First-principles data

tBuCOOH adsorbed on amorphous HfO2 with 6.7 OH per nm², associative (non-dissociative) adsorption at 0.84 nm⁻² / r²SCAN+rVV10 (remark: one small patch, and a learned potential made the glass; at best metastable, as a reacted form is lower in r2SCAN+rVV10) / deformation energy of the surface 0.30 eV / deformation energy of the adsorbate 0.21 eV / interaction energy of the deformed adsorbate and surface -2.09 eV / nonlocal dispersion term of the adsorption energy -0.51 eV
otherwise H-covered Si(110), reaction H2S(g) → SH* + H* (dissociative adsorption) at two bonded surface atoms (bare Si and bare Si), 1.25 nm² cell / r²SCAN+rVV10 / zero-point correction to the activation barrier (from the adsorbed state) -0.08 eV / zero-point correction to the transition-state energy (relative to the separated reactants) 0.01 eV / zero-point correction to the adsorption energy before reaction 0.09 eV / zero-point correction to the reaction energy (from the separated reactants to the product) 0.08 eV
gas-phase dissociation Mo(allyl)(CO) → Mo(allyl) + CO / ωB97M-V//ωB97X-D3(BJ) (remark: not checked against measurements; a ground state's spin is unsure) / bond dissociation energy at 0 K 1.44 eV
Ga-Lu co-doped wurtzite AlN with 16.7% Ga and 16.7% Lu on the cation sites, fully relaxed, single Al32Ga8Lu8N48 SQS / LDA (remark: the same calculation in r2SCAN+rVV10 missed its lab check) / electromechanical coupling kt² 10.3 %
zirconium-doped SnO2 (space group P42/mnm) with 6.25% of the tin substituted (1.7×10²¹ dopant atoms/cm³), host at its undoped r2SCAN lattice constants, with an ordered array of neutral impurities / r2SCAN (remark: not checked against measurements) / mean linear lattice strain if the cell were freed 0.149 % / lattice strain along c if the cell were freed 0.133 % / lattice strain perpendicular to c if the cell were freed 0.157 % / linear lattice strain per dopant density 0.87 Å³ / calculated change in the band gap from the dopants' lattice strain alone -0.051 eV
MnP-type SnPd, DFT-r2SCAN optimised structure, b0 < a0 < c0 / HSE06 + Boltzmann transport with a constant mean free path (remark: not checked against measurements) / transverse orbital magnetoresistance Δρ/ρ (averaged over three axes, with field times mean free path at 100 T nm) 1.6 % / transverse orbital magnetoresistance Δρ/ρ (averaged over three axes, with field times mean free path at 1000 T nm) 33 % / longitudinal orbital magnetoresistance Δρ/ρ (averaged over three axes, with field times mean free path at 100 T nm) 0.49 % / longitudinal orbital magnetoresistance Δρ/ρ (averaged over three axes, with field times mean free path at 1000 T nm) 10 %
gaseous tetrahydrofuran (THF), C atom (bonded to 2 H and 2 C; one of 2 alike), isolated molecule / r²SCAN on r²SCAN+rVV10 geometries / Bader charge of C (ground state) 0.01 e / Bader charge of C (with the core hole, counting its charge) -1.10 e
amorphous Al2O3 with 7.2 OH per 100 Å² of surface, MoO2Cl2 adsorbed on a full inhibitor layer of (dimethylamino)trimethylsilane (bound by SiMe3(NMe2) + H* → SiC3H9* + C2H7N; 2.7 per nm²), simulation cell cross-section 1.11 nm² / transition-state theory on ωB97M-V//r²SCAN+rVV10 (remark: not checked against measurements; one patch of a glass that a learned potential made; the slab has a lower form; with estimated vibrations) / Arrhenius activation energy of molecular desorption (400 °C) 0.55 eV / log10 of the rate constant of molecular desorption in s⁻¹ (250 °C) 11.1 / log10 of the rate constant of molecular desorption in s⁻¹ (400 °C) 12.3 / log10 of the rate constant of molecular desorption in s⁻¹ (550 °C) 13.0
amorphous 1:1:2 indium-gallium-zinc oxide, Zn atom (bonded to 4 O; 3.07 Å from the defect) at an O vacancy holding one H (charge -1; as H on metal; the missing O was bonded to 1 In and 2 Zn; nearest metals Zn at 1.6 Å, Zn at 1.9 Å, In at 2.0 Å, Zn at 3.0 Å and Zn at 3.1 Å) / HSE06 on r²SCAN geometries (remark: such values missed their lab check; a learned potential made the glass; it may ionize in a larger cell; metals trap two of the electrons, and in HSE06 such forms are almost never as stable as charge +1) / quadrupole coupling C_Q of ⁶⁷Zn -19.5 MHz
monolayer MoS2, one impact of a neutral 15 eV Ar atom, incident along the normal, aimed at a point 0.1 Å from the highest Mo atom, on a line that passes 1.77 Å from S at the top and 1.80 Å from S at the top, slab at 0 K, at the moment of the greatest force on the projectile / r2SCAN (remark: not checked against measurements; one trajectory, not a mean) / potential energy (relative to the slab at rest and the projectile far away) 9.02 eV
reduced-density amorphous InGaZnO4 (ρ = 5.53 g cm⁻³), O atom (bonded to 1 In, 1 Ga and 2 Zn at 1.87 to 2.48 Å), pristine, quenched model 2 / r2SCAN (remark: such values missed their lab check; a learned potential made the glass) / quadrupole coupling C_Q of ¹⁷O 3.30 MHz / field-gradient asymmetry η 0.17
amorphous In-Ga-Zn oxide (In:Ga:Zn = 4:2:3), Zn atom (bonded to 4 O at 1.91 to 2.04 Å), defect-free, quenched sample 2 / HSE06 on r²SCAN geometries (remark: such values missed their lab check; a learned potential made the glass) / quadrupole coupling C_Q of ⁶⁷Zn -19.9 MHz
bare (111)-oriented copper surface, Mo atom (in Cl2Mo; bonded to 2 Cl, and to 4 Cu of the surface) of the adsorbed product of the step MoCl3* → MoCl2* + Cl* (earlier: MoCl5 dissociates at its bond to Cl, then the fragment gives Cl to the face), adsorption density 1.14 nm⁻² / PBEsol ΔSCF on r²SCAN+rVV10 geometries (remark: not checked against measurements; the product may have lower forms; about the mean of a spin-split line; less sure for a transition metal in a compound) / core-level Mo 3d5/2 binding-energy shift (relative to Mo bonded to 6 C in gaseous hexacarbonylmolybdenum, after adding the adsorbate-free surface's work function) -2.24 eV
RhCl(CO) on CO-precovered Rh(111) (6.0 CO/nm²), cell cross-section 1.01 nm^2 / optB88-vdW//rev-vdW-DF2 (remark: the same calculation in rev-vdW-DF2 missed its lab check on clean surfaces) / formation energy (against Rh(s), CH4(g), H2O(g), HCl(g) and H2(g)) 0.50 eV / change in adsorption energy from the clean surface (positive if weaker) 0.25 eV
Ga-doped SiGe (F-43m, 2.2×10²⁰ cm⁻³, 0.926% of Ge sites substituted), neutral dopants arranged periodically in an ordered alloy, fixed undoped r2SCAN cell, without spin-orbit interaction / LAK on r²SCAN geometries (remark: the same calculation in HSE06 missed its lab check) / optical effective mass (undoped host with as many holes in rigid bands) 0.304 m_e / unscreened plasma energy (undoped host with as many holes in rigid bands) 0.991 eV
Cl-passivated Ge(111), reaction SiH3(g) + Cl* → SiH3Cl(g) (abstraction by a radical) at a surface Ge atom, periodic surface cell, 1.25 nm² / transition-state theory on HSE06-D3(BJ)//r²SCAN+rVV10 with a CCSD(T) cluster correction (remark: r2SCAN+rVV10 missed its lab check on barriers) / log10 of the rate of crossing the barrier in s⁻¹ (from the gas at 1 Torr, per free site, 300 °C) 2.9 / log10 of the rate of crossing the barrier in s⁻¹ (from the gas at 1 Torr, per free site, 400 °C) 3.2 / log10 of the rate of crossing the barrier in s⁻¹ (from the gas at 1 Torr, per free site, 500 °C) 3.4
single oxygen vacancy with 2 extra Cl near the amorphous SiO2/amorphous InGaZnO4 heterointerface (model 2), in the amorphous InGaZnO4, 0.5 Å away from interface 1 / HSE06 (remark: one site in one model; includes a wider rearrangement of the stack; a lower structure may be missing; not checked against measurements) / binding energy (positive if bound) relative to 2 free Cl atoms (Fermi level at the VBM of amorphous InGaZnO4) 1.04 eV / binding energy (positive if bound) relative to 2 free Cl atoms (Fermi level at mid-gap of amorphous InGaZnO4) 3.66 eV / binding energy (positive if bound) relative to 2 free Cl atoms (Fermi level at the CBM of amorphous InGaZnO4) 6.28 eV
first intermediate in the aqueous cleavage of the Ge-O bond of GeCl(OH)2-OGeH3 (a cluster model of GeO2) by F⁻, 3 further explicit waters, etchant at 1 mol/L, associative path; at this point: adduct / ωB97M-V/SMD//B3LYP-D4 / Ge-O Wiberg bond order (bond to the leaving group) 0.73 / intrinsic atomic orbital charge on the central Ge 1.66 e / intrinsic atomic orbital charge on the leaving O -0.92 e / Ge-F Wiberg bond order (new bond) 0.48
cubic Y2O3 [Ia-3], V_Y center, charge -2, spin 1/2, on the Y site with 6 O at a mean 2.28 Å, about C1 symmetry, nucleus: Y with 6 O at 2.11 to 2.41 Å, 2.41 Å from the atom with the most spin / PBEsol on HSE06 geometries (remark: this charge is never the stable one) / net spin on the atom (in its Voronoi cell) -0.006 electrons
the aqueous oxidation of the Ge-Si bond of Ge(OSiH3)2(SiH3)-SiH3 (a cluster model of SiGe under its native oxide) by HO2⁻, 3 further explicit waters, etchant at 1 mol/L, multistep oxidation / LC-ωPBE-D3(BJ)/SMD//B3LYP-D4 (remark: this method missed its lab check; the change with temperature is unreliable; ωB97M-V's barriers for Ge and SiGe are far above those from measured etch rates) / log10 of the Eyring rate per bond in s⁻¹ (80 °C, 1 mol/L of etchant) 4.3
the reaction SiH3SiH2* → SiH3* + SiH2* on Sc/Si-terminated ScSi(010) (axes c < a < b) / optB88-vdW//rev-vdW-DF2 (remark: the same calculation in rev-vdW-DF2 missed its lab check) / activation barrier from the adsorbed reactant 0.80 eV
gas-phase reaction SbMe → Sb + Me / ωB97M-V//PBE0-D3(BJ) / bond dissociation enthalpy at 298 K 209.7 kJ/mol / Gibbs energy of reaction at 298 K and 1 bar 177 kJ/mol / Gibbs energy of reaction at 500 K and 1 bar 154 kJ/mol / Gibbs energy of reaction at 700 K and 1 bar 130 kJ/mol
dissociative ionization of gaseous FeBr(CO) by electron impact to give FeBr + CO⁺ + 2 e⁻ / CCSD(T)//ωB97X-D3(BJ) (remark: not checked against measurements; a ground state's spin is unsure) / thermochemical threshold energy at 0 K 15.62 eV
amorphous 4:1:1 indium-gallium-zinc oxide, 12 non-hydroxyl O atoms (those within 4 Å of the defect) at interstitial H (charge +1; as a hydroxyl; nearest metals In at 2.6 Å, Zn at 2.6 Å, In at 2.7 Å, In at 2.8 Å and Ga at 3.2 Å) / r2SCAN (remark: not checked against measurements; a learned potential made the glass; without the cell's charged background, about 0.2 eV higher per unit of positive charge) / mean initial-state O 1s binding-energy shift (relative to the same atoms without the defect) 0.08 eV
cubic RuSi [Pm-3m], unsupported (100) film with a thickness of 0.44 nm, made, 3 atomic planes, top and bottom surfaces terminated by silicon / RPBE on rescaled r²SCAN geometries (remark: this method missed its lab check on elements' work functions) / work function 5.03 eV
rhombohedral TiZrPb2O6 [R3m], Mo_Zr center / r2SCAN (remark: this charge state isn't settled) / Bader charge of the Mo atom (defect charge -4) 1.69 e
wurtzite GaN [P63mc], Be on Ga's site, charge -1, no free-carrier scattering, 1e20 defects/cm³, averaged over directions / HSE06 (partly with r²SCAN force constants) + T-matrix and Boltzmann transport (remark: the same calculation in r2SCAN missed its lab check on dopants that give free carriers; the defect's scattering is probably a little low) / lattice thermal conductivity at 200 K 256 W/(m K) / lattice thermal conductivity at 400 K 120 W/(m K) / lattice thermal conductivity at 600 K 80.1 W/(m K)
the gas-phase reaction [CaBr2]2 → 2 CaBr2 / a collision-limit estimate on r²SCAN-D4//PBE0-D3(BJ) (remark: not checked against measurements) / log10 of an upper bound on the high-pressure rate constant in s⁻¹ (200 °C) -5.3 / log10 of an upper bound on the high-pressure rate constant in s⁻¹ (300 °C) -1.4 / log10 of an upper bound on the high-pressure rate constant in s⁻¹ (400 °C) 1.4
amorphous 2:1:3 indium-gallium-zinc oxide, In atom (neighbours O at 2.08, 2.12, 2.15, 2.22 and 2.23 Å; nearest metal Ga at 3.13 Å; 4.61 Å from the defect) at an O vacancy (charge +1; the missing O was bonded to 1 Ga and 2 Zn; nearest metals Ga at 1.7 Å, Zn at 2.0 Å, Zn at 2.1 Å, Zn at 3.0 Å and Ga at 3.5 Å) / HSE06 on r²SCAN geometries (remark: not checked against measurements; a learned potential made the glass; this method's Ga and In couplings were 30 to 70% too small in two measured radicals; the isotropic part lacks core polarization; this form is never the stable one in HSE06) / isotropic ¹¹⁵In hyperfine coupling 71.7 MHz / principal ¹¹⁵In hyperfine value (smallest in size) 69.3 MHz / principal ¹¹⁵In hyperfine value (middle in size) 69.6 MHz / principal ¹¹⁵In hyperfine value (largest in size) 76.3 MHz
tungsten-doped SnO2 (space group P42/mnm) with 4.17% of the tin substituted (1.1×10²¹ dopant atoms/cm³), without spin-orbit coupling, periodic arrangement of neutral dopant atoms, undoped bulk r2SCAN cell dimensions / HSE06 on r²SCAN geometries (remark: not checked against measurements; dopant states pin the Fermi level, so the carrier count is an estimate) / dopant scattering potential for electrons (rms matrix element times cell volume, between states 0.65 Å⁻¹ apart and 1.50 eV from the band edge) 64 eV Å³
CH2CCHCCH2* on Al/Rh-terminated RhAl(110) / RPBE//rev-vdW-DF2 (remark: the same calculation in rev-vdW-DF2 missed its lab check) / formation energy (against CH4(g) and H2(g)) 7.20 eV
Mn_W with an adjacent S vacancy in freestanding single-layer 2H-WS2 / HSE06 (remark: such values missed their lab check) / transition level above valence band (+1/0) 0.24 eV / transition level below conduction band (+1/0) 2.12 eV / transition level relative to the vacuum level (+1/0) -5.87 eV / transition level above valence band (0/-1) 1.51 eV / transition level below conduction band (0/-1) 0.86 eV / transition level relative to the vacuum level (0/-1) -4.61 eV